SCAN+rVV10 predicts that Zn5Hg2Te7 (No. 119) has a directionally averaged hole effective mass (harmonic mean) of 0.151 mₑ.

DFT-LDA gives TiSnF6 (No. 225) a directionally averaged hole effective mass (harmonic mean) of 0.627 mₑ, a Hill shear modulus of 15.64 GPa, an E_VRH of 43.53 GPa, a stiffness matrix element C11 of 161.1 GPa and a stiffness matrix element C12 of 19.72 GPa.

GLLB-SC gives ordered AlP0.5Sb0.5 (No. 122) ([100] axis strained by -2.4%, remaining dimensions unchanged) a directionally averaged hole effective mass (harmonic mean) of 0.348 mₑ.

MN15-L predicts that Mg2Sn2P3As (C2) has a directionally averaged hole effective mass (harmonic mean) of 0.347 mₑ.

rev-vdW-DF2 predicts that SnHf2SSe5 (No. 156) (under biaxial strain of +1% in the (0001) plane) has a directionally averaged hole effective mass (harmonic mean) of 0.285 mₑ, a total energy per atom referenced to zero strain of 1.995 meV/atom and an avg. in-plane stress (+ = tension) of 1.316 GPa.

r2SCAN+rVV10 predicts that C10H2F2O2S2 (No. 15) has a directionally averaged hole effective mass (harmonic mean) of 4.556 mₑ.

r2SCAN+rVV10 gives SrPbPBr (No. 160) (+1% [1-100] uniaxial strain) a directionally averaged hole effective mass (harmonic mean) of 0.821 mₑ, a total energy per atom referenced to zero strain of 0.447 meV/atom and a σ_uniaxial (tensile > 0) of 0.492 GPa.

PBEsol+D3 gives CO2 (P42/mnm) (at 1 GPa) (remark: doubtful) a directionally averaged hole effective mass (harmonic mean) of 2.722 mₑ.

vdW-DF-C09 predicts that C18H14N2S4 (P21/c) (-1% biaxial strain in the (100) plane) (remark: doubtful) has a directionally averaged hole effective mass (harmonic mean) of 4.059 mₑ.

DFT (PBEsol) predicts that ordered Cs0.5K0.5NaTe (No. 119) has a directionally averaged hole effective mass (harmonic mean) of 0.956 mₑ and a ΔE vs. P4mm order of -3.300 meV/atom.

rVV10 gives C10H10O4Se2 (No. 2) (fixed C10H10O4S2 cell) (remark: doubtful: the cell isn't fully relaxed) a directionally averaged hole effective mass (harmonic mean) of 1.184 mₑ.

PBEsol+D3(BJ) gives CH4N2Se (No. 129) (at 2 GPa) a directionally averaged hole effective mass (harmonic mean) of 1.536 mₑ.

DFT-LDA gives BiAt3 (No. 148) (remark: doubtful) a directionally averaged hole effective mass (harmonic mean) of 1.213 mₑ.

DFT (PBEsol) gives WMoZrO8 (No. 8) (at 6 GPa) a directionally averaged hole effective mass (harmonic mean) of 1.850 mₑ.

rVV10 gives C4H8N2O3 (No. 4) (at 3 GPa) (remark: doubtful) a directionally averaged hole effective mass (harmonic mean) of 2.310 mₑ.

r2SCAN+D3(BJ) gives Sn4HfSe10 (No. 164) (under biaxial strain of -1.5% in the (0001) plane) a directionally averaged hole effective mass (harmonic mean) of 0.304 mₑ, a total energy per atom referenced to zero strain of 5.323 meV/atom and an avg. in-plane stress (+ = tension) of -2.179 GPa.